Within r2SCAN+rVV10//rev-vdW-DF2, the reaction Ir(cyclo[C(CH2CH2)CHCHCHCH])(cod)* → Ir(cod)* + cyclo[C(CH2CH2)CHCHCHCH]* on Ir(100) (cod: 1,5-cyclooctadiene) (remark: this method puts whole depositions too far uphill; an adsorbate's ring lies on the surface, and has nearly left its metal) is found to have a reaction energy for separately adsorbed reactants and products of -1.08 eV.
Within LAK on r2SCAN geometries, an O vacancy holding one H (charge 0; as H on metal; the missing O was bonded to 1 Ga and 3 Zn; nearest metals Zn at 1.6 Å, Ga at 1.9 Å, Zn at 2.3 Å, Zn at 2.3 Å and Ga at 3.2 Å) in a-GaZnO (Ga:Zn = 1:5) (remark: not checked against measurements; a learned potential made the glass; it may ionize in a larger cell; this form is never the stable one in HSE06) is found to have an rms width of the whole ESR spectrum from In, Ga and H hyperfine coupling of 112.8 mT, a residual In, Ga and H hyperfine-induced ESR width without the dominant nucleus (SD of the full spectrum about its centre) of 4.0 mT and a spin PR (fraction of the ~150-atom supercell) of 0.038.
Within DFT (r2SCAN), an iron-for-gallium substitution neighboring the beryllium interstitial in GaN (in its lowest form at each charge) (remark: not checked against measurements) is found to have a lowest principal elastic dipole moment at charge +2 and E_F = E_v (positive sign: defect expands the lattice) of 9.4 eV, an intermediate principal value of the elastic dipole tensor (positive = expansive) for charge state +2, Fermi level at the VBM of 9.9 eV and a maximum eigenvalue of the elastic dipole tensor P_ij for q = +2 and E_F = E_VBM (positive = expansive) of 11.3 eV.
An O atom (bonded to 3 In and 1 Ga; 3.94 Å from the defect) at interstitial H (charge +1; as a hydroxyl; nearest metals Ga at 2.5 Å, In at 2.5 Å, Ga at 2.7 Å, In at 2.7 Å and Ga at 3.0 Å) in a-InGaO (In:Ga = 3:1) was studied in LAK on r2SCAN geometries (remark: such values missed their lab check; a learned potential made the glass; includes a lasting rearrangement of the glass), where its ¹⁷O quadrupole coupling C_Q (eQV_zz/h) equals 2.33 MHz.
A surface F atom (bonded to B of the adsorbate; 2.7 Å above the adsorbate-free surface's top heavy atom) beside reacted BCl3 (split into BCl2F (with F from the slab, with no bond to the surface) and Cl (on Si)) on F/Si(111) (1 ML, one F on each top Si) (coverage 0.87 per nm²) was studied in r2SCAN+rVV10 (remark: an idealized termination; other products may be lower), where its F–B bond length to the adsorbate equals 1.31 Å.
Al on Si's site next to C on Si's site in 3C-SiC (F-43m) (in its lowest form at each charge) was studied in hybrid DFT (HSE06) (remark: not checked against measurements), where its minimum principal component of the elastic dipole tensor for q = 0 (positive = expansive) equals -12.8 eV, its middle principal value of the elastic dipole tensor P_ij at q = 0 (positive = expands the crystal) equals -7.4 eV and its largest eigenvalue of the defect force-dipole tensor at charge 0 (positive when the defect expands the lattice) equals -6.9 eV.
the Ti_Si defect near the polar-face SiO₂/4H-SiC interface (1.3 Å into the 4H-SiC from interface 2, the C face, (000-1), of 4H-SiC against SiO2, at a site bonded to 4 C) was studied in DFT (r2SCAN) (remark: one site in one model; includes a wider rearrangement of the stack; its depth differs with its charge), where its Hubbard U of the defect level, U_eff, with q = -1 as the middle charge state equals -1.08 eV.
A vanadium-for-titanium substitution in tetragonal SrTiO₃ (I4/mcm) (net spin 1 μB at charge 0 and 2 μB at charge -1) was studied in DFT (r2SCAN) (remark: depends on the cell's size; may include a distortion of the host itself; from an extrapolated curve; such barriers missed their lab check, and real ones can be far lower), where its classical h⁺ capture barrier (CCD curve crossing, q_initial = -1) equals 0.91 eV.
Within DFT (r2SCAN), RuO₂ (P4₂/mnm) (rutile-type structure, in shear on (001) along [010], other stresses relaxed) is found to have an energy increase ΔE relative to the unsheared crystal at 1.4% shear strain of 0.8 meV atom⁻¹, an energy increase ΔE relative to the unsheared crystal at 3.5% shear strain of 4.9 meV atom⁻¹, an energy increase ΔE relative to the unsheared crystal at 7% shear strain of 19.7 meV atom⁻¹, an energy increase ΔE relative to the unsheared crystal at 10.5% shear strain of 44.6 meV atom⁻¹, an energy increase ΔE relative to the unsheared crystal at 14% shear strain of 79.9 meV atom⁻¹ and an energy increase ΔE relative to the unsheared crystal at 17.5% shear strain of 125.5 meV atom⁻¹.
A surface O atom (bonded to H and Hf, and to Al of the adsorbate; level with the adsorbate-free surface's top heavy atom) beside intact adsorbed Al(NMe2)3 on amorphous HfO₂ surface at a coverage of 6.7 OH per nm² (coverage 0.84 per nm²) was studied in PBEsol ΔSCF on r2SCAN+rVV10 geometries (remark: its lab check passed, but had no case like this; one small patch, and a learned potential made the glass; at best metastable, as a reacted form is lower), where its O 1s core ionization energy (relative to the vacuum level of the surface with no adsorbate, calibrated using one experimental peak) equals 537.35 eV and its O 1s BE shift from the substrate signal equals 2.84 eV.
An ordered monolayer of the phosphonic acid C6H6F9O3P (R-PO(OH)2 → RPO3H* + H*, R = 1H,1H,2H,2H-perfluorohexyl, H* on a surface anion) on adsorbate-free anatase TiO₂(101) (3.45 molecules per nm², 2 per cell) was studied in r2SCAN+rVV10 on rev-vdW-DF2 geometries (remark: this kind of calculation missed its lab check; such changes were mostly too negative), where its vacuum level shift ΔE_vac on coating, excluding band bending equals 0.51 eV.
Within r2SCAN+rVV10, the reaction Zr-O-H* + Zr(NMe2)4 → Zr-O-Zr(NMe2)3* + HNMe2 (next cycle's ligand exchange; following O-H* + ZrCl4 → O-ZrCl3* + HCl and then O-ZrCl3* + H2O → O-ZrCl2(OH)* + HCl and then O-ZrCl2(OH)* + H2O → O-ZrCl(OH)2* + HCl and then O-ZrCl(OH)2* + H2O → O-Zr(OH)3* + HCl; the grafted Zr is bonded to one O and one OH of the surface) on (101)-oriented alpha-cristobalite SiO₂ with a silanol number of 4.9 OH/nm2 (all single silanols) (1.63 nm² cell) is found to have a ZPE correction to the activation energy relative to the adsorbed state of -0.03 eV, a zero-point vibrational energy (ZPVE) correction to the transition state energy with respect to the isolated reactants of 0.03 eV, a zero-point energy correction to the adsorption energy before reaction of 0.06 eV and a reaction zero-point energy change ΔZPE (infinitely separated reactants to infinitely separated products) of 0.09 eV.
A surface F atom (bonded to Al, and to In of the adsorbate; 0.1 Å below the adsorbate-free surface's top heavy atom; one of 2 alike) beside reacted InMe3 (split into C2H6In (on Al and F) and CH3 (on Al)) on AlN(0001) with 0.75 F per top-layer Al atom (coverage 1.00 per nm²) was studied in r2SCAN+rVV10 (remark: the slab has an unscreened polarization field; other products may be lower), where its F–Al bond length equals 1.72 Å and its F–In bond length to the adsorbate equals 2.22 Å.
Within G0W0@ωB97X-D3(BJ)//ωB97X-D3(BJ), gaseous GeCl2(SMe2) (name: dichloro(dimethyl sulfide)germanium) (remark: not checked against measurements) is found to have a vertical ionization energy from occupied level 14 (counted from the HOMO, degenerate levels as one) of 20.8 eV, a vertical ionization energy from occupied level 15 (counted from the HOMO, degenerate levels as one) of 23.7 eV, a vertical ionization energy from occupied level 16 (counted from the HOMO, degenerate levels as one) of 23.8 eV, a vertical ionization energy from occupied level 17 (counted from the HOMO, degenerate levels as one) of 24.3 eV and a vertical ionization energy from occupied level 18 (counted from the HOMO, degenerate levels as one) of 26.2 eV.
Within hybrid DFT (HSE06), an O vacancy near the interface of amorphous La2O3 on amorphous HfO2 (3.5 Å into the amorphous La2O3 from interface 1, at a site bonded to 4 La) (remark: one site in one model; the glass itself may hold the carrier; a lower electronic state wasn't relaxed; includes a wider rearrangement of the stack; not converged with the cell's size; this method missed its lab check; includes rebonding) is found to have a configuration-coordinate difference ΔQ between the 0 and -2 charge states of 16.3 amu^½ Å.
The band of the antisymmetric Mo-C stretch of C bonded to three Mo, O and W (the 3rd highest in wavenumber of 3 such; one mode per cell) at the reacting site after the step W(CO)6 → W(CO)5* + CO* on bare Mo(110) (1.1 nm² cell) was studied in DFT (PBEsol) (remark: the product may have lower forms), where its avg. bond length (stretching bonds) equals 2.195 Å.
the dication [Mn(C₃H₄N₂)₂(H₂O)₄]²⁺ in water (octahedral, sextet, ligand bound by 2 ring N, protonated at ring N ×2; ligand, in any protonation state: pyrazole) was studied in B3LYP-D4/C-PCM with 12 explicit outer waters, where its average distance between Mn and the coordinating ring N of the ligand equals 2.236 Å, its average Mn–OH₂ bond length equals 2.237 Å, its H-bond count with outer waters (solute as donor) equals 10 and its number of H-bonds accepted from outer-shell waters equals 3.
Mg at the Σ13 (431)[-111] symmetric tilt grain boundary in fcc Cu (one solute atom per 0.98 nm²) was studied in RPBE (remark: only its sign in r2SCAN was checked against measurements), where its Rice-Wang strengthening energy per solute atom (positive = strengthening, negative = embrittling), solute left at its as-cleaved site equals 0.18 eV.
a regular Si-N bond near the interface of Si4O5N2 on Si(001) (0.9 Å into the Si from interface 1, total charge 0, reaction: Si-N + H2O → Si-OH + H-N) was studied in DFT (r2SCAN) (remark: one path at one site in one model; an end point may not be fully relaxed; not checked against measurements), where its E_IS − E(site⁰) − E(H₂O, gas) equals -0.38 eV, its apparent activation energy relative to the separated neutral site and gas-phase H₂O equals 3.34 eV and its final-state energy, E_FS, with the bare neutral site and H₂O in the gas phase as the energy zero equals 1.12 eV.
thermal ALD of ZrSi₂ onto the Si-terminated ZrSi₂(021) substrate (c < a < b axis convention) from Zr(N(CH₃)₂)4, then SiH₃N(CH₃)₂ (doses: 10 Pa for 2 s then 100 Pa for 10 s, with 5 s purges) was studied in a mean-field microkinetic model on r2SCAN+rVV10//rev-vdW-DF2 (worse than guessing on published processes) (remark: this model missed its lab check; growth from the precursor alone may be false; the model has no sink for the precursor's carbon, so any that stays limits growth; no growth of ZrSi2, with solid Si3N4 favoured; that may be false, as this functional puts deposition too far uphill), where its net number of Si atoms deposited per unit area per cycle at 100 °C equals 0.00 atoms/nm² and its net number of Zr atoms deposited per unit area per cycle at 100 °C equals 0.00 atoms/nm².
Within rev-vdW-DF2, an ordered monolayer of the carboxylic acid C5H10O2 (R-COOH → RCOO* + H*, R = butyl, H* on a surface anion) on bare w-ZnO(10-10) (4.47 molecules per nm², 3 per cell) is found to have a number of tail bonds in the gauche conformation of 0 per cell, a ⟨N_bonds⟩ (molecule–surface) of 1.33 per molecule and an average O–Zn bond length (molecule–surface) of 1.96 Å.
the reaction Ta(CH3)3Cl2* → Ta(CH2)(CH3)2Cl2* + H* on Al-terminated Al3Ta(110) precovered with 7.2 CH3 per nm² (1.4 nm² cell) was studied in harmonic transition-state theory on RPBE//rev-vdW-DF2 (remark: the layer has a lower arrangement that the search missed; a lower path may have been missed; may be too fast, as any rise to the separated fragments isn't counted; the reactant is unbound in this method, so this means little), where its 200 °C forward rate constant, log10(k/s⁻¹) equals -16.7, its 300 °C forward rate constant, log10(k/s⁻¹) equals -11.8 and its 400 °C forward rate constant, log10(k/s⁻¹) equals -8.3.
The etch step CCl4(g) → CCl3 (near the surface, with no covalent bond to it) + Cl (on 2 In), where the CCl3 is held as a cation (CCl4 breaking its C-Cl bond) on adsorbate-free bixbyite In₂O₃(111) (1.78 nm² cell) was studied in r2SCAN+rVV10 (remark: not checked against measurements), where its adsorption energy ΔE_ads of the unreacted species (more negative = more strongly bound) equals -0.89 eV and its E(product) − E(separated reactants) equals -0.49 eV.
gaseous Zn(SiCl3)Cl (name: chloro(trichlorosilyl)zinc) was studied in G0W0@ωB97X-D3(BJ)//ωB97X-D3(BJ) (remark: not checked against measurements), where its vertical ionization energy from occupied level 2 (counted from the HOMO, degenerate levels as one) equals 11.7 eV, its vertical ionization energy from occupied level 3 (counted from the HOMO, degenerate levels as one) equals 12.0 eV, its vertical ionization energy from occupied level 4 (counted from the HOMO, degenerate levels as one) equals 12.4 eV, its vertical ionization energy from occupied level 5 (counted from the HOMO, degenerate levels as one) equals 13.0 eV, its vertical ionization energy from occupied level 6 (counted from the HOMO, degenerate levels as one) equals 13.2 eV and its vertical ionization energy from occupied level 7 (counted from the HOMO, degenerate levels as one) equals 14.3 eV.